{"compound": "gaseous tricarbonyl(nitrosyl)cobalt (Co(CO)3(NO))", "system": "Co atom (bonded to N and 3 C), isolated molecule", "method": "r2SCAN ΔSCF on r2SCAN+rVV10 geometries", "remark": "its calibration, in a metal, may not carry over; less sure for a transition metal in a compound", "cobalt 2p3/2 ionisation energy referred to the vacuum level and calibrated against one measured line [eV]": 787.76}
{"compound": "O2 as a molecular interstitial in an amorphous oxide with cation composition In:Zn = 2:1", "system": "mean over positions adjacent to cavities, electron chemical potential at the CBM, measured from O2 gas", "method": "HISS", "remark": "a learned potential made the glass; not checked against measurements, and a related check on crystals missed; without dispersion", "E_form, charge state 0 [eV]": 1.28, "E_form, charge state -1 [eV]": 0.15, "E_form, charge state -2 [eV]": -0.55}
{"compound": "polar orthorhombic (Pca2_1) Hf0.5Zr0.5O2, La on 6.25% of cation sites, Al on 6.25% of cation sites, compensating O vacancies on 3.12% of O sites", "system": "stress-free, Hf14Zr14La2Al2O62 SQS supercell, one configuration", "method": "HSE06 hybrid DFT", "remark": "the polar phase is strongly distorted", "average low-frequency dielectric constant at constant strain": 27.8, "static dielectric constant for E ∥ a (long axis), clamped cell": 20.5, "static relative permittivity εr along the b axis at constant strain": 27.0, "static dielectric constant along the polar c axis at fixed strain": 35.8}
{"compound": "monoclinic hafnium(IV) oxide", "space_group": "P21/c", "system": "N-Al pair (N_O–Al_Hf), charge +3, spin 1/2, on the O site with 3 Hf at a mean 2.08 Å, about C1 symmetry, nucleus: Hf with 7 O at 2.02 to 2.38 Å, 3.36 Å from the atom with the most spin", "method": "r2SCAN on HSE06 geometries", "remark": "the isotropic part lacks core polarization", "isotropic hyperfine coupling constant of ¹⁷⁷Hf [MHz]": 6.55, "b(¹⁷⁷Hf) in A∥ = a + 2b [MHz]": 0.83}
{"compound": "wurtzite-structure AlN containing 8.33 at.% calcium and 8.33 at.% hafnium relative to total cations", "system": "(0001) film, in-plane biaxial strain -2%, a single quasi-random Al40Ca4Hf4N48 configuration", "method": "r2SCAN+rVV10", "calculated density [g/cm^3]": 4.157, "effective polar phonon frequency perpendicular to the c axis [cm⁻¹]": 641, "effective polar phonon frequency along c [cm⁻¹]": 567}
{"compound": "amorphous indium gallium zinc oxide with an atomic ratio of In:Ga:Zn = 10:1:1", "system": "O atom (bonded to 3 In; 3.90 Å from the defect) at interstitial H (charge -1; as a hydroxyl; nearest metals In at 2.5 Å, In at 2.8 Å, In at 2.8 Å, Ga at 2.8 Å and Zn at 2.9 Å)", "method": "r2SCAN meta-GGA", "remark": "not checked against measurements; a learned potential made the glass; it may ionize in a larger cell; metals trap two of the electrons, and in HSE06 such forms are almost never as stable as charge +1; includes a lasting rearrangement of the glass; without the cell's charged background, about 0.2 eV higher per unit of positive charge; with the core hole its sign may differ", "O 1s binding energy shift in the initial-state approximation, relative to the O mean in the pristine film [eV]": -0.67, "initial-state contribution to the O 1s binding energy shift, referenced to the same atom with no defect present [eV]": -0.51}
{"compound": "OH-terminated amorphous SiO2 (4.1 OH nm⁻²)", "system": "reaction O-H* + CoCp2 → O-Co(C5H5)* + CpH (CoCp2 = bis(cyclopentadienyl)cobalt) at a full inhibitor layer of acetic acid (bound by AcOH + OH* → C2H3O2* + H2O; 3.4 per nm²), surface cell area 1.45 nm²", "method": "r2SCAN+rVV10", "remark": "an unconfirmed saddle; one patch of a glass that a learned potential made; the slab has a lower form", "Bader partial charge on the reacting O atom in the transition-state structure [e]": -1.51, "Bader partial charge on the reacting H atom in the transition-state structure [e]": 0.41, "Bader partial charge on the reacting Co atom in the transition-state structure [e]": 0.82, "Bader partial charge on the reacting C atom in the transition-state structure [e]": -0.21}
{"compound": "amorphous HfO2 on amorphous SiO2", "system": "O atom (bonded to 2 Si at 1.64 to 1.81 Å and 1 Hf at 2.21 Å; 2.2 Å from the defect's centre; 1.8 Å into the amorphous SiO2 from the interface) at interstitial H (charge -1; 0.9 Å into the amorphous SiO2 from the interface) in a stack", "method": "PBEsol ΔSCF on HSE06 geometries", "remark": "atoms' shifts narrowly missed their lab check; one small model of the interface; includes this model's interface dipole", "O 1s XPS peak shift toward higher binding energy from the average position inside the amorphous HfO2 before the defect is introduced [eV]": 1.35, "ΔE_init(O 1s) relative to the mean binding energy inside defect-free a-HfO2 [eV]": 0.43, "core-hole screening part of the oxygen 1s XPS peak shift from the mean position inside the defect-free amorphous HfO2 layer [eV]": 0.92}
{"compound": "amorphous In-Ga-Zn oxide (In:Ga:Zn = 1:4:1)", "system": "O atom (bonded to 1 In and 2 Ga; 2.61 Å from the defect) at an O vacancy (charge 0; the missing O was bonded to 1 In and 1 Ga; nearest metals Ga at 1.6 Å, In at 1.7 Å, Ga at 2.8 Å, Zn at 3.0 Å and Ga at 3.7 Å)", "method": "HSE06 on r2SCAN geometries", "remark": "such values missed their lab check; a learned potential made the glass", "¹⁷O quadrupole coupling constant (C_Q) [MHz]": 6.18}
{"compound": "the gas-phase protolysis SiH(CH3)3 + HCOOH → SiH(CH3)2(OCHO) + CH4", "method": "ωB97X-D3(BJ)", "new Si–O bond length in the first product [Å]": 1.71, "Mayer bond order of the new Si-O bond in the first product": 0.98, "Hirshfeld stockholder charge on the first product's silicon atom [e]": 0.43, "distance between the newly bonded H and C atoms in the second product [Å]": 1.10, "Mayer bond order of the second product's new hydrogen–carbon bond": 1.00}
{"compound": "bare amorphous InGaZnO4 substrate", "system": "surface Zn atom (bonded to H and 3 O; 1.1 Å below the adsorbate-free surface's top heavy atom) beside intact adsorbed SiH2I2, coverage 0.86 × 10¹⁴ cm⁻²", "method": "HSE06 ΔSCF on r2SCAN+rVV10 geometries", "remark": "its lab check passed, but had no case like this; one small patch, and a learned potential made the glass; its calibration, in a metal, may not carry over; at best metastable, as a reacted form is lower", "Zn 2p3/2 core-electron binding energy (CEBE) from the adsorbate-free substrate's vacuum level on a scale anchored to one measured line [eV]": 1028.60}
{"compound": "gaseous MoSF2", "system": "name: difluorosulfidomolybdenum", "method": "binary-encounter-Bethe (BEB) theory on Hartree-Fock orbitals with an ωB97M-V threshold", "remark": "not checked against measurements; Hartree-Fock's electronic state may differ from DFT's", "rate coefficient for ionization by electron impact (Maxwell–Boltzmann distribution, k_BT_e = 2 eV) [m³/s]": 1.6e-16, "rate coefficient for ionization by electron impact (Maxwell–Boltzmann distribution, k_BT_e = 3 eV) [m³/s]": 1.4e-15, "rate coefficient for ionization by electron impact (Maxwell–Boltzmann distribution, k_BT_e = 5 eV) [m³/s]": 9.9e-15, "rate coefficient for ionization by electron impact (Maxwell–Boltzmann distribution, k_BT_e = 10 eV) [m³/s]": 5.5e-14}
{"compound": "clean m-ZrO2(-111)", "system": "F atom (in F5W; bonded to W, and to Zr of the surface; F-W 2.06 Å, F-surface Zr 2.19 Å) of reacted WF6 (split into F5W (on O and Zr) and F (on Zr)), coverage 0.75 × 10¹⁴ cm⁻²", "method": "r2SCAN ΔSCF on r2SCAN+rVV10 geometries", "remark": "not checked against measurements; other products may be lower", "F 1s binding energy minus that of F bonded to W in gaseous WF6 [eV]": -3.11, "F 1s initial-state shift vs. W-bound F in WF6(g) [eV]": -1.65, "final-state term of ΔBE(F 1s) vs. gas-phase WF6 (reference F bonded to W) [eV]": -1.46}
{"compound": "amorphous indium gallium zinc oxide with an atomic ratio of In:Ga:Zn = 3:1:2", "system": "O atom (bonded to 1 In, 1 Ga and 2 Zn; 3.76 Å from the defect) at interstitial H (charge -1; as a hydroxyl; nearest metals Zn at 2.3 Å, Zn at 2.5 Å, In at 2.8 Å, In at 2.8 Å and Zn at 2.9 Å)", "method": "LAK on r2SCAN geometries", "remark": "such values missed their lab check; a learned potential made the glass; it may ionize in a larger cell; metals trap two of the electrons, and in HSE06 such forms are almost never as stable as charge +1", "¹⁷O quadrupole coupling constant (C_Q) [MHz]": -3.02}
{"compound": "gaseous Hdmae⁺", "system": "doublet, cation of: 2-dimethylaminoethanol", "method": "ωB97X-D3(BJ)", "net Hirshfeld spin population at the N site": 0.64, "lowest net spin Nα − Nβ on one CH2 group (Hirshfeld partitioning)": 0.05, "max. Hirshfeld spin population per CH2 group": 0.06, "Hirshfeld spin population on the OH group": 0.01}
{"compound": "gas-phase formation of SiH(CH2CH3)(CH3)2 and Zn(C2H5)(CH3) from SiH(CH3)3 and Zn(C2H5)2 via ligand exchange", "method": "transition-state theory with Eckart tunneling on PW6B95-D3(BJ)//ωB97X-D3(BJ)", "remark": "not checked against measurements", "log₁₀[k∞(100 °C)/(cm³ molec⁻¹ s⁻¹)]": -41.1, "log₁₀[k∞(200 °C)/(cm³ molec⁻¹ s⁻¹)]": -35.7, "log₁₀[k∞(300 °C)/(cm³ molec⁻¹ s⁻¹)]": -32.1, "log₁₀[k∞(400 °C)/(cm³ molec⁻¹ s⁻¹)]": -29.6}